First-principles data

| Formula | Functional | Remark | Result |
|---|---|---|---|
| Si<sub>0.8</sub>Ta<sub>0.2</sub>O<sub>1.8</sub>N<sub>0.2</sub> in contact with GaN | r²SCAN with hybrid band edges | a learned potential made the glass; this method failed a lab check: barrier for electrons | band offset CBM(Si<sub>0.8</sub>Ta<sub>0.2</sub>O<sub>1.8</sub>N<sub>0.2</sub>) − CBM(GaN) 2.796 eV |
| ZrSi<sub>2</sub> in contact with Si(001), with interfacial H | r²SCAN with HSE06 band edges | this method failed its lab check | electron barrier height 0.17 eV; hole barrier height 0.95 eV |
| D03 Fe<sub>3</sub>Si(100) on top of tetragonal BaZrN<sub>2</sub>(001) | r²SCAN+rVV10 with HSE06 band edges | this method failed a lab check: a barrier's change between two metals on one substrate | electron barrier height 0.07 eV; hole barrier height 1.91 eV |
| orthorhombic CoGe<sub>2</sub>(201) on top of orthorhombic Na<sub>2</sub>PtO<sub>2</sub>(001) | r²SCAN+rVV10 with HSE06 band edges | this method failed a lab check: a barrier's change between two metals on one substrate | electron barrier height 2.34 eV; hole barrier height 0.85 eV |
| P-6m2 WC(10-10) on Fm-3m AgCl(100) | r²SCAN+rVV10 with HSE06 band edges | this method failed a lab check: a barrier's change between two metals on one substrate | electron barrier height 1.75 eV; hole barrier height 0.61 eV |
| hexagonal Zr<sub>5</sub>Al<sub>3</sub>C(10-11) on top of SiC(110) (F-43m) | r²SCAN+rVV10 with HSE06 band edges | this method failed a lab check: a barrier's change between two metals on one substrate | electron barrier height 0.53 eV; hole barrier height 1.70 eV |
| P21/m MoTe2(001) on P2/c LuTaO4(11-1) | r²SCAN+rVV10 with HSE06 band edges | this method failed a lab check: a barrier's change between two metals on one substrate | electron barrier height 2.66 eV; hole barrier height 3.04 eV |
| cubic Ba<sub>3</sub>SnO(110) on top of orthorhombic InS(100) | r²SCAN+rVV10 with HSE06 band edges | this method failed a lab check: a barrier's change between two metals on one substrate | electron barrier height 0.67 eV; hole barrier height 1.22 eV |
| Sr<sub>0.8</sub>In<sub>0.2</sub>O<sub>1.1</sub> in contact with 4H-SiC | r²SCAN with hybrid band edges | a learned potential made the glass; this method failed a lab check: barrier for electrons | band offset CBM(Sr<sub>0.8</sub>In<sub>0.2</sub>O<sub>1.1</sub>) − CBM(4H-SiC) -1.054 eV |
| Nb(110)/CdF<sub>2</sub>(111) | r²SCAN+rVV10 with HSE06 band edges | - | electron barrier height -0.01 eV |
| RhSi in contact with O-terminated diamond(111) | r²SCAN with HSE06 band edges | this method failed its lab check | electron barrier height 2.85 eV; hole barrier height 2.44 eV |
| GeSiO<sub>4</sub> in contact with 4H-SiC | r²SCAN with hybrid band edges | a learned potential made the glass; this method failed a lab check: barrier for electrons | band offset CBM(GeSiO<sub>4</sub>) − CBM(4H-SiC) 1.186 eV |
| pyrite-type PdSb<sub>2</sub>(110) on top of cubic SrO(100) | r²SCAN+rVV10 with HSE06 band edges | this method failed a lab check: a barrier's change between two metals on one substrate | electron barrier height 2.04 eV; hole barrier height 2.73 eV |
| Cr(110)/BeAl<sub>2</sub>O<sub>4</sub>(101) | r²SCAN+rVV10 with HSE06 band edges | - | electron barrier height 3.52 eV |
| face-centered cubic Pt(111) on top of α-SeO<sub>2</sub>(100) | r²SCAN+rVV10 with HSE06 band edges | this method failed a lab check: a barrier's change between two metals on one substrate | electron barrier height 1.08 eV; hole barrier height 3.94 eV |
| Cmcm V2B3(111) on Pnma Ca2Ge(001) | r²SCAN+rVV10 with HSE06 band edges | this method failed a lab check: a barrier's change between two metals on one substrate | electron barrier height 0.71 eV; hole barrier height -0.01 eV |
| monoclinic TiO(20-1) on top of orthorhombic CaB<sub>2</sub>O<sub>4</sub>(101) | r²SCAN+rVV10 with HSE06 band edges | this method failed a lab check: a barrier's change between two metals on one substrate | electron barrier height 1.26 eV; hole barrier height 5.96 eV |
| Ta2Ni on Cd2SeTe(110) | r²SCAN with HSE06 band edges | this method failed its lab check | electron barrier height -0.31 eV; hole barrier height 1.41 eV |
| Hf<sub>5</sub>Ga<sub>3</sub> in contact with CdS(10-10) | r²SCAN with HSE06 band edges | this method failed its lab check | electron barrier height -0.16 eV; hole barrier height 2.33 eV |
| NbC in contact with InGaAs<sub>2</sub>(110) | r²SCAN with HSE06 band edges | this method failed a lab check: a barrier's change between two contacts on one III–V crystal; this method failed a lab check: a barrier's change between two nitrides or other such compounds on Si or Ge | electron barrier height -0.25 eV; hole barrier height 0.77 eV |
| HfO<sub>2</sub> in contact with Ga<sub>2</sub>AsSb | r²SCAN with hybrid band edges | a learned potential made the glass; this method failed its lab check | band offset CBM(HfO<sub>2</sub>) − CBM(Ga<sub>2</sub>AsSb) 2.563 eV; band offset VBM(Ga<sub>2</sub>AsSb) − VBM(HfO<sub>2</sub>) 3.264 eV |
| ScPd in contact with GaN(0001) | r²SCAN with HSE06 band edges | this method failed its lab check | electron barrier height 0.50 eV; hole barrier height 2.65 eV |
| Ni(001) on Hf-ended SrHfO3(101) (orthorhombic perovskite structure) | r²SCAN+rVV10 with HSE06 band edges | - | electron barrier height 2.29 eV |
| YS in contact with Si(110) | r²SCAN with HSE06 band edges | this method failed its lab check | electron barrier height 0.76 eV; hole barrier height 0.35 eV |